Calculated properties

| Crystal | Space group | System | Theory | Remark | Result |
|---|---|---|---|---|---|
| Ti3CN2 | I4/mmm | neutral Ti vacancy (next to 4 C and 2 N), cell size N_atoms = 30 | r2SCAN | - | density of states within about 0.4 eV of the Fermi level 0.289 states/eV per atom |
| Pd2IrNiSi8 | P2/m | - | LDA | - | density of states within about 0.4 eV of the Fermi level 0.255 states/eV per atom |
| Co4C | Pm-3m | - | optB88-vdW | - | density of states within about 0.4 eV of the Fermi level 1.417 states/eV per atom; spin polarisation near the Fermi level -54.39 %; largest spin moment on one atom 1.943 μB |
| InBP2 | R3m | neutral H interstitial, 28-atom cell | SCAN | - | density of states within about 0.4 eV of the Fermi level 0.176 states/eV per atom |
| Pb3Ge8C | Pm | P atom occupying a Ge lattice site (site 7 of 8), 12.5% P-doped | LAK | - | density of states within about 0.4 eV of the Fermi level 0.306 states/eV per atom |
| TiPt2S2Se4 | P3m1 | neutral antisite Ti on the Pt sublattice (next to 3 S and 3 Se), cell size N_atoms = 36 | PBE+D3(BJ) | - | density of states within about 0.4 eV of the Fermi level 0.351 states/eV per atom |
| CaIn | I4/mmm | - | PBE | - | density of states within about 0.4 eV of the Fermi level 0.447 states/eV per atom |
| Au3AgIn | P3m1 | - | r2SCAN | doubtful | density of states within about 0.4 eV of the Fermi level 0.364 states/eV per atom |
| NbWCN | Pmma | Mo substituting for W, 25% Mo | r2SCAN | - | density of states within about 0.4 eV of the Fermi level 0.232 states/eV per atom |
| TaWMoP3 | P3m1 | neutral Ta self-interstitial, cell size N_atoms = 24 | SCAN | - | density of states within about 0.4 eV of the Fermi level 0.426 states/eV per atom |
| BaSrZrNbO6 | F-43m | neutral antisite Zr on the Sr sublattice, cell size N_atoms = 40 | optB88-vdW | - | density of states within about 0.4 eV of the Fermi level 0.346 states/eV per atom |
| TiPd4Te6Se4 | P3m1 | - | PBE+D3(BJ) | - | density of states within about 0.4 eV of the Fermi level 0.497 states/eV per atom |
| HfZrN2 | P-1 | neutral H interstitial, 32-atom cell | r2SCAN | - | density of states within about 0.4 eV of the Fermi level 0.301 states/eV per atom |
| ZnSb2 | Pa-3 | - | r2SCAN+D4 | - | density of states within about 0.4 eV of the Fermi level 0.504 states/eV per atom |
| (10-10)-oriented hcp Cd surface | P63/mmc | slab thickness = 7.6 Å | WC | - | density of states within about 0.4 eV of the Fermi level 0.369 states/eV per atom |
| TaNb3N4 | P-6m2 | - | WC | - | density of states within about 0.4 eV of the Fermi level 0.200 states/eV per atom |
| TiSe | Pnma | Sn atom occupying a Ti lattice site, 25% Sn-doped | optB86b-vdW | - | density of states within about 0.4 eV of the Fermi level 0.719 states/eV per atom |
| YCo3B2 | P6/mmm | - | AM05 | - | density of states within about 0.4 eV of the Fermi level 0.603 states/eV per atom |
| GeSi4C | P3m1 | neutral Si-on-Ge antisite, 24-atom cell | GFN1-xTB (tight binding) | - | density of states within about 0.4 eV of the Fermi level 0.091 states/eV per atom |
| WTi3C4 | R-3m | Ta substituting for Ti (site 2 of 2), 1 in 12 | r2SCAN | - | density of states within about 0.4 eV of the Fermi level 0.280 states/eV per atom |
| TiMoSe4 | P-6m2 | Nb atom occupying a Ti lattice site, 25% Nb-doped | GFN1-xTB (tight binding) | doubtful: it relaxed to a cell whose proportions differ from the given one's by over 8% | density of states within about 0.4 eV of the Fermi level 0.580 states/eV per atom |
| ordered NbSTe0.25Se0.75 | - | 2D sheet | PBE | - | density of states within about 0.4 eV of the Fermi level 0.672 states/eV per atom |
| Cu2TlTe2 | I4/mmm | neutral Cu self-interstitial, cell size N_atoms = 25 | r2SCAN | - | density of states within about 0.4 eV of the Fermi level 0.340 states/eV per atom |
| A15 Nb3Pt | Pm-3n | neutral Pt vacancy, cell size N_atoms = 32 | PBEsol | - | density of states within about 0.4 eV of the Fermi level 1.083 states/eV per atom |
| Ti2TaVSi4 | Pmm2 | Pb atom occupying a vanadium lattice site, substituted fraction x = 1/4 | vdW-DF-cx | - | density of states within about 0.4 eV of the Fermi level 0.612 states/eV per atom |
| ordered W0.5Mo0.5N | P3m1 | Sb atom occupying a Mo lattice site, 25% Sb-doped | r2SCAN | doubtful: the average over energy may be far from the value at the Fermi level itself, and can even change the other way | density of states within about 0.4 eV of the Fermi level 0.528 states/eV per atom |
| Cd2AsBr | P3m1 | neutral Br vacancy, 36-atom cell | PBEsol | - | density of states within about 0.4 eV of the Fermi level 0.157 states/eV per atom |
| Al2Cu | Cmcm | Hg atom occupying an Al lattice site (next to 8 Al and 4 Cu), substituted fraction x = 1/24 | PBE | - | density of states within about 0.4 eV of the Fermi level 0.324 states/eV per atom |
| Sr2RuNbO6 | I4/m | - | PBEsol | - | density of states within about 0.4 eV of the Fermi level 0.299 states/eV per atom; spin polarisation near the Fermi level -52.68 %; largest spin moment on one atom 0.747 μB |
| rutile VO2 | - | - | LDA | - | density of states within about 0.4 eV of the Fermi level 0.567 states/eV per atom; spin polarisation near the Fermi level 74.69 %; largest spin moment on one atom 1.129 μB |
| TiPtS2Se2 | P-3m1 | - | rev-vdW-DF2 | - | density of states within about 0.4 eV of the Fermi level 0.407 states/eV per atom |
| ordered Sn0.5Ge0.5 | P3m1 | neutral Ge vacancy (next to 3 Ge and 1 Sn), cell size N_atoms = 32 | rev-vdW-DF2 | - | density of states within about 0.4 eV of the Fermi level 0.283 states/eV per atom |